Simulation summary

At the optB88-vdW//r2SCAN+rVV10 level, Mo(C6H6)2 adsorbed on a full inhibitor layer of (dimethylamino)trimethylsilane (bound by SiMe3(NMe2) + H* → SiC3H9* + C2H7N; 2.7 per nm²), less one molecule per cell, on non-crystalline Al$_{2}$O$_{3}$ with 7.2 surface OH groups per square nanometer (1.11 nm² cell) (remark: not checked against measurements; a structure isn't fully relaxed; one patch of a glass that a learned potential made; the slab has a lower form) shows a molecular adsorption energy (negative if bound) of -1.18 eV.
According to r2SCAN+rVV10, ZrCl$_{4}$ over fluorinated c-Y$_{2}$O$_{3}$(111) (bixbyite, 3.1 F_br per nm²) (coverage 0.52 per nm², reacted: split into ZrCl3 (on O and Y) and Cl (on Y), 1 Zr-Cl bond opened) (remark: not checked against measurements; other products may be lower) has an E$_{ads}$ for reactive adsorption from the gas phase (negative if exothermic) of -3.70 eV.
According to HSE06 on r2SCAN+rVV10 geometries, 7-layer MoSe$_{2}$ with AbA BcB CaC AbA BcB CaC AbA stacking (sites lettered from the bottom, anions in capitals) (remark: not checked against measurements) has a ⟨φ⟩_2 − ⟨φ⟩_1 (layer averages of the electrostatic potential at the atoms, numbered from the lowest layer) of -38.5 mV, a ⟨φ⟩_3 − ⟨φ⟩_2 (layer averages of the electrostatic potential at the atoms, numbered from the lowest layer) of -47.9 mV, a ⟨φ⟩_4 − ⟨φ⟩_3 (layer averages of the electrostatic potential at the atoms, numbered from the lowest layer) of -48.6 mV, a ⟨φ⟩_5 − ⟨φ⟩_4 (layer averages of the electrostatic potential at the atoms, numbered from the lowest layer) of -48.7 mV, a ⟨φ⟩_6 − ⟨φ⟩_5 (layer averages of the electrostatic potential at the atoms, numbered from the lowest layer) of -48.6 mV and a ⟨φ⟩_7 − ⟨φ⟩_6 (layer averages of the electrostatic potential at the atoms, numbered from the lowest layer) of -54.4 mV.
According to rev-vdW-DF2, the elementary step SiF$_{2}$CH$_{3}$* + * → SiFCH$_{3}$* + F* on C54-TiSi$_{2}$(111) with Si termination (remark: this method missed its lab check) has a reaction barrier measured from the adsorbed reactant of 0.32 eV.
According to ωB97M-V//ωB97X-D3(BJ), gaseous RuClBr (name: bromochlororuthenium) has a spin multiplicity of the ground state of 5.
According to r2SCAN-D4//PBE0-D3(BJ), the gas-phase reaction Mo(OtBu)6 + H2O → Mo(OH)(OtBu)5 + tBuOH (remark: not checked against measurements) has a ΔrH(298 K) of -5.7 kJ mol⁻¹.
According to rev-vdW-DF2//r2SCAN+rVV10, the reaction OctSH → C8H17S* + H* (by S-H scission, opening one of the surface's Si-N bonds; OctSH = 1-octanethiol) on amorphous Si$_{3}$N$_{4}$ with surface densities of 4.3 NH$_{2}$ and 4.3 NH per nm² (2.33 nm² cell) (remark: r2SCAN+rVV10 missed its lab check on barriers; its edge-sharing tetrahedra may be unusually reactive; one patch of a glass that a learned potential made; the slab has a lower form) has a barrier height measured from the adsorbed state of 0.95 eV and a TS energy relative to separated reactants of -0.01 eV.
At the rev-vdW-DF2 level, Br adatom on the Al-terminated (110) surface of Al$_{3}$Ti (remark: this method missed its lab check on binding energies) shows a harmonic free energy of adsorption at 10 Pa and 200 °C of -2.25 eV, a harmonic free energy of adsorption at 10 Pa and 300 °C of -2.05 eV and a harmonic free energy of adsorption at 10 Pa and 400 °C of -1.85 eV.
At the RPA+rSE@PBEsol//r2SCAN+rVV10 level, the H$_{2}$S + bare siloxane-terminated α-quartz SiO$_{2}$(0001) system (coverage 0.70 per nm², intact) (remark: not checked against measurements) shows an adsorption energy (negative if bound) of -0.17 eV.
According to optB88-vdW//rev-vdW-DF2, the reaction Co(CH$_{3}$NC(CH$_{3}$)NCH$_{2}$)* → Co* + CH$_{3}$NC(CH$_{3}$)NCH$_{2}$* on Al/Co-terminated CoAl(110) (remark: the same calculation in rev-vdW-DF2 missed its lab check; the program warned about an electronic state) has a reaction barrier measured from the adsorbed reactant of 0.62 eV.
According to ωB97M-V//ωB97X-D3(BJ), the gas-phase dissociative electron attachment e⁻ + RhCp(CO)(N2) → RhCp(CO)⁻ + N2 (remark: not checked against measurements) has an E$_{th}$ (thermochemical, 0 K) of -0.50 eV.
At the r2SCAN ΔSCF on HSE06 geometries level, an O atom (bonded to 2 Si at 1.62 to 1.63 Å with an angle of 131°; 3.3 Å from the defect's centre; 3.0 Å into the amorphous SiO2 from the interface) at a Si dangling bond (backed by three Si, a model of the Pb1 centre) with added SH (charge 0; 0.4 Å into the amorphous SiO2 from the interface) in a stack of SiO2 on Si(001) (remark: atoms' shifts narrowly missed their lab check; one small model of the interface) shows an O 1s BE shift vs. the same atom without the defect of 0.00 eV.
At the DFT-r2SCAN level, a single N-for-O substitution in an amorphous oxide with cation composition In:Ga:Zn = 3:1:1 (at an O site originally bonded to Zn at 1.91 Å, Zn at 1.94 Å, In at 2.10 Å) (remark: a learned potential made the glass; not checked against measurements, and a related check on crystals missed; a single hole may be bound too weakly; one site in one model; may include the glass's own relaxation; includes a lasting rearrangement of the glass) shows a trap depth E$_{c}$ − E$_{t}$ (1+/0) of 0.90 eV and a trap level E$_{t}$ − E$_{v}$ (1+/0) of 0.24 eV.
According to r2SCAN-D4//PBE0-D3(BJ), the gas-phase reaction BHCl2 → BHCl + Cl (remark: not checked against measurements) has a bond dissociation enthalpy, ΔH_298 of 498.5 kJ mol⁻¹.
According to r2SCAN+rVV10, bis(cyclopentadienyl)dihydridomolybdenum adsorbed on a-MoO$_{3}$ surface (4.1 OH nm⁻²) representing the native oxide of molybdenum (1.46 nm² cell) (remark: not checked against measurements; one patch of a glass that a learned potential made) has a molecular adsorption energy (negative if bound) of -2.12 eV.
According to B2GP-PLYP-D3(BJ)//ωB97X-D3(BJ), free-electron attachment to gas-phase Ru(CO) producing the atomic ruthenium anion and neutral CO (remark: not checked against measurements; an atom's spin-orbit lowering may be too small) has an E$_{th}$ (thermochemical, 0 K) of 1.31 eV.